[r2SCAN meta-GGA] YPdCuZn intermetallic (space group R3m, No. 160): ⟨q_Bader⟩(Y) = 1.71 e, ⟨q_Bader⟩(Pd) = -1.17 e, ⟨q_Bader⟩(Cu) = -0.58 e, ⟨q_Bader⟩(Zn) = 0.03 e
[r2SCAN+rVV10] ordered Ba₃Sb₀.₅P₁.₅ (space group P2₁/m, No. 11): ⟨q_Bader⟩(Ba) = 1.28 e, ⟨q_Bader⟩(Sb) = -1.89 e, ⟨q_Bader⟩(P) = -1.92 e
[r2SCAN+U] Cd3PuO6 (space group P-1): ⟨q_Bader⟩(Cd) = 1.34 e, ⟨q_Bader⟩(Pu) = 2.67 e, ⟨q_Bader⟩(O) = -1.12 e
[r2SCAN meta-GGA] ordered Sc₂Sn₀.₅Ge₀.₅C (space group P6̄m2, No. 187): ⟨q_Bader⟩(Sc) = 1.66 e, ⟨q_Bader⟩(Sn) = -1.02 e, ⟨q_Bader⟩(Ge) = -1.20 e, ⟨q_Bader⟩(C) = -2.21 e
[r2SCAN meta-GGA] Ca₂Au₅Ga₂ intermetallic (space group P4/mmm, No. 123): ⟨q_Bader⟩(Ca) = 1.46 e, ⟨q_Bader⟩(Au) = -0.70 e, ⟨q_Bader⟩(Ga) = 0.29 e
[r2SCAN meta-GGA] Y6PdS4 (space group Cmcm): ⟨q_Bader⟩(Y) = 1.60 e, ⟨q_Bader⟩(Pd) = -2.73 e, ⟨q_Bader⟩(S) = -1.71 e
[r2SCAN+rVV10] dysprosium antimonide (Dy₂Sb₅) (space group P2₁/m, No. 11): ⟨q_Bader⟩(Dy) = 1.56 e, ⟨q_Bader⟩(Sb) = -0.63 e
[r2SCAN meta-GGA] Ti₅Ru₆Ga intermetallic (space group Immm, No. 71): ⟨q_Bader⟩(Ti) = 1.46 e, ⟨q_Bader⟩(Ru) = -1.26 e, ⟨q_Bader⟩(Ga) = 0.27 e
[r2SCAN+rVV10] TcICl₃ (space group Cc, No. 9): ⟨q_Bader⟩(Tc) = 1.49 e, ⟨q_Bader⟩(I) = -0.10 e, ⟨q_Bader⟩(Cl) = -0.46 e
[r2SCAN+rVV10] C16H30N2NiO10 (space group P-1): ⟨q_Bader⟩(N) = -1.08 e, ⟨q_Bader⟩(H) = 0.16 e, ⟨q_Bader⟩(Ni) = 1.26 e, ⟨q_Bader⟩(C) = 0.52 e, ⟨q_Bader⟩(O) = -1.22 e
[r2SCAN+rVV10] mercury gallium chloride (HgGa₂Cl₈) (space group C2/m, No. 12): ⟨q_Bader⟩(Hg) = 0.97 e, ⟨q_Bader⟩(Ga) = 1.64 e, ⟨q_Bader⟩(Cl) = -0.53 e
[r2SCAN meta-GGA] lithium gallium germanide (LiGaGe) (space group P6₃mc, No. 186): ⟨q_Bader⟩(Li) = 0.88 e, ⟨q_Bader⟩(Ga) = 0.01 e, ⟨q_Bader⟩(Ge) = -0.89 e
[r2SCAN meta-GGA] Sc₅Pd₄In intermetallic (space group P4/mmm, No. 123): ⟨q_Bader⟩(Sc) = 1.56 e, ⟨q_Bader⟩(Pd) = -1.64 e, ⟨q_Bader⟩(In) = -1.22 e
[r2SCAN meta-GGA] zirconium tin phosphide (Zr₆Sn₂P) (space group P6̄2m, No. 189): ⟨q_Bader⟩(Zr) = 0.97 e, ⟨q_Bader⟩(Sn) = -1.80 e, ⟨q_Bader⟩(P) = -2.21 e
[r2SCAN meta-GGA] Y₂Sc₅Zr intermetallic (space group Pbam, No. 55): ⟨q_Bader⟩(Y) = 0.68 e, ⟨q_Bader⟩(Sc) = 0.25 e, ⟨q_Bader⟩(Zr) = -2.60 e
[r2SCAN meta-GGA] Ca4GaAl3 (space group Pmm2): ⟨q_Bader⟩(Ca) = 1.32 e, ⟨q_Bader⟩(Ga) = -1.83 e, ⟨q_Bader⟩(Al) = -1.14 e
[r2SCAN meta-GGA] scandium niobium oxide (Sc₃NbO) (space group Pm3̄m, No. 221): ⟨q_Bader⟩(Sc) = 1.26 e, ⟨q_Bader⟩(Nb) = -2.22 e, ⟨q_Bader⟩(O) = -1.55 e
[r2SCAN meta-GGA] yttrium zirconium oxide (YZr₉O₂₀) (space group P1, No. 1): ⟨q_Bader⟩(Y) = 2.26 e, ⟨q_Bader⟩(Zr) = 2.69 e, ⟨q_Bader⟩(O) = -1.32 e
[r2SCAN meta-GGA] lanthanum nickel copper germanide (La₂Ni₃CuGe₄) (space group P4̄m2, No. 115): ⟨q_Bader⟩(La) = 1.54 e, ⟨q_Bader⟩(Ni) = -0.43 e, ⟨q_Bader⟩(Cu) = -0.20 e, ⟨q_Bader⟩(Ge) = -0.40 e
[r2SCAN meta-GGA] ScMnRhPt intermetallic (space group F4̄3m, No. 216): ⟨q_Bader⟩(Sc) = 1.65 e, ⟨q_Bader⟩(Mn) = 0.82 e, ⟨q_Bader⟩(Rh) = -0.94 e, ⟨q_Bader⟩(Pt) = -1.52 e
[r2SCAN meta-GGA] zinc platinum oxide (Zn₂Pt₂O₇) (space group Fd3̄m, No. 227): ⟨q_Bader⟩(Zn) = 1.41 e, ⟨q_Bader⟩(Pt) = 1.84 e, ⟨q_Bader⟩(O) = -0.93 e
[r2SCAN+U] scandium molybdenum oxide (ScMo₂O₆) (space group P2₁, No. 4): ⟨q_Bader⟩(Sc) = 2.14 e, ⟨q_Bader⟩(Mo) = 2.54 e, ⟨q_Bader⟩(O) = -1.21 e
[r2SCAN meta-GGA] Hf₂Cu₂Ga₃ intermetallic (space group Cmcm, No. 63): ⟨q_Bader⟩(Hf) = 1.53 e, ⟨q_Bader⟩(Cu) = -0.47 e, ⟨q_Bader⟩(Ga) = -0.70 e
[r2SCAN+rVV10] C₁₁H₁₃N₅O₆ (space group P1̄, No. 2): ⟨q_Bader⟩(C) = 0.27 e, ⟨q_Bader⟩(H) = 0.22 e, ⟨q_Bader⟩(O) = -0.58 e, ⟨q_Bader⟩(N) = -0.46 e
[r2SCAN meta-GGA] Rb2GeO2S (space group P-1): ⟨q_Bader⟩(Rb) = 0.85 e, ⟨q_Bader⟩(Ge) = 2.07 e, ⟨q_Bader⟩(O) = -1.33 e, ⟨q_Bader⟩(S) = -1.11 e
[r2SCAN meta-GGA] Ti₂CoGa₂ intermetallic (space group I4₁/amd, No. 141): ⟨q_Bader⟩(Ti) = 1.24 e, ⟨q_Bader⟩(Co) = -1.13 e, ⟨q_Bader⟩(Ga) = -0.68 e
[r2SCAN+rVV10] potassium sodium indium antimonide (K₂NaInSb₂) (space group Cmce, No. 64): ⟨q_Bader⟩(K) = 0.76 e, ⟨q_Bader⟩(Na) = 0.79 e, ⟨q_Bader⟩(In) = 0.32 e, ⟨q_Bader⟩(Sb) = -1.31 e
[r2SCAN meta-GGA] Mg₂Fe₃Sn intermetallic (space group R3̄m, No. 166): ⟨q_Bader⟩(Mg) = 1.55 e, ⟨q_Bader⟩(Fe) = -0.66 e, ⟨q_Bader⟩(Sn) = -1.10 e
[r2SCAN+rVV10] C₁₆H₁₂FeN₆S₄ (space group P2₁/c, No. 14): ⟨q_Bader⟩(Fe) = 1.57 e, ⟨q_Bader⟩(C) = 0.25 e, ⟨q_Bader⟩(N) = -1.41 e, ⟨q_Bader⟩(H) = 0.18 e, ⟨q_Bader⟩(S) = 0.18 e
[r2SCAN meta-GGA] CuZnGa (space group Pnma): ⟨q_Bader⟩(Cu) = -0.28 e, ⟨q_Bader⟩(Zn) = 0.17 e, ⟨q_Bader⟩(Ga) = 0.11 e
[r2SCAN meta-GGA] La4GaGe3 (space group Pmm2): ⟨q_Bader⟩(La) = 1.25 e, ⟨q_Bader⟩(Ga) = -1.04 e, ⟨q_Bader⟩(Ge) = -1.31 e
[r2SCAN meta-GGA] Ta6VPd (space group I4/mmm): ⟨q_Bader⟩(Ta) = 0.18 e, ⟨q_Bader⟩(V) = 0.32 e, ⟨q_Bader⟩(Pd) = -1.41 e